With DFT (PBEsol), we obtain for a (100)-oriented surface of BiCuAu (space group P4/nmm) (4.2 Å film) an electronic density of states near the Fermi level (within about 0.2 eV) of 0.532 states/eV per atom.
Calculations on a Zn dopant on a Mg site in orthorhombic MgSiN2 (space group Pna2_1) (1 in 8) with DFT (PBE) yield an a of 5.305 Å, a unit-cell parameter b of 6.469 Å, a cell length c of 5.034 Å, a mean distance between the dopant and its 4 nearest neighbours of 2.088 Å and a ΔV/V (per-atom volumes) of -0.316 %.
Calculations on rutile MoO2 (space group P4_2/mnm) with DFT (PBE) yield a net magnetization of 0.67 Bohr magnetons per atom.
With DFT (PBEsol), we obtain for a P dopant on a Se site in a sheet of ordered AlTe0.5Se0.5 (1 in 9) an energy of substitution of 1.68 eV.
Calculations on AuCoGeSi (space group Pmn2_1) with MACE-MPA-0 (machine-learned potential) yield a volume per atom of 15.0 Å^3/atom.
Calculations on a (11-20)-oriented surface of AlGa2P3 (space group P3m1) (3.8 Å film) with DFT-LDA yield a theoretical smallest direct gap of 2.024 eV.
With r2SCAN meta-GGA, we obtain for an O dopant on a N site (site 8 of 8) in ordered Ge1.5Si1.5N4 (space group Pm) (12.5% O) a theoretical largest gap near EF of 1.483 eV and a theoretical energy of the lowest unoccupied state relative to the highest occupied state of 0.000 eV.
Calculations on a neutral native O interstitial in Ti2SrBaO6 (space group Cm) (30-atom cell, from the pure elements) with DFT (PBE) (remark: doubtful: it includes the strain energy of another functional's geometry) yield a defect formation enthalpy ΔHf of 2.17 eV.
Calculations on Nb6BiSb (space group Pm-3) with AM05 yield an electronic density of states near the Fermi level (within about 0.4 eV) of 0.688 states/eV per atom and a mixing energy relative to Nb3Sb and Nb3Bi in the Pm-3n structure of 2.965 meV atom⁻¹.
With DFT (PBEsol), we obtain for a (100)-oriented surface of InSc5N6 (space group C2/m) (14.3 Å film) (remark: doubtful: the gap is so narrow that the bands may be crossed or inverted) a theoretical band gap Eg of 0.11 eV.
With r2SCAN+rVV10, we obtain for MoWNb2S8 (space group Pmm2) (remark: doubtful) an electronic density of states near the Fermi level (within about 0.4 eV) of 0.416 states/eV per atom.
Calculations on a (100)-oriented surface of Ni3Fe2 (space group C2/m) (3.5 Å film) with DFT-LDA yield a theoretical band gap Eg of 0.00 eV.
With DFT (PBE), we obtain for BaBe3O4 (space group P-62c) an a of 4.683 Å and a cell length c of 9.274 Å.
With r2SCAN meta-GGA, we obtain for the (11-20) surface of InScO3 (space group R3c) (10.9 Å film) a surface energy of 1.56 J m⁻².
With DFT (PBE), we obtain for a Ga dopant on a Mg site in CdMgSTe (space group P3m1) (under +1% of biaxial strain in the (0001) plane (on the ordered crystal's own axes), 1 in 9) a theoretical largest gap near EF of 0.702 eV and a theoretical energy of the lowest unoccupied state relative to the highest occupied state of 0.000 eV.
Calculations on a (110)-oriented surface of delta-TiH2 (10.9 Å film) with r2SCAN meta-GGA yield a workfunction of 3.11 eV.
Calculations on a Nb dopant on a Ta site in Ta2Si (space group I4/mcm) (1 in 16) with SevenNet-0 (machine-learned potential) yield an energy of substitution of -0.05 eV.
Calculations on a 2D slab of SnCuO2 (space group P4mm) (1 layer) with rev-vdW-DF2 (remark: doubtful) yield an electronic density of states near the Fermi level (within about 0.2 eV) of 0.246 states/eV per atom.
Calculations on Ag substituting for Pb in tetragonal PbTiO3 (space group P4mm) (25% Ag) with HSE06 hybrid DFT yield a theoretical largest gap near EF of 3.041 eV and a theoretical energy of the lowest unoccupied state relative to the highest occupied state of 0.000 eV.
With r2SCAN meta-GGA, we obtain for a neutral Ta vacancy defect (site 1 of 3) in Ta3Ti3C4Si2 (space group P3m1) (48-atom cell, from the pure elements) (remark: doubtful: it includes the strain energy of another functional's geometry) a defect formation enthalpy ΔHf of 2.57 eV.
With DFT (PBEsol), we obtain for a neutral O vacancy defect (site 4 of 8) in HfGeSi2O8 (space group Pmm2) (24-atom cell) a mean outward relaxation of the nearest neighbours around the defect of 0.064 Å and a largest host-atom relaxation distance of 0.454 Å.
With DFT (PBEsol), we obtain for IrTiO4 (space group Cmmm) an electronic density of states near the Fermi level (within about 0.2 eV) of 0.368 states/eV per atom.
Calculations on a neutral O vacancy defect (site 4 of 4) in AlGaNa2O4 (space group Pc) (32-atom cell) with HSE06@PBE yield a theoretical largest gap near EF of 4.136 eV and a theoretical energy of the lowest unoccupied state relative to the highest occupied state of 4.136 eV.
With DFT (PBEsol), we obtain for Fe2CsSiAs (space group I4mm) a lowest zone-centre optic mode frequency (negative when imaginary) of 71.78 1/cm.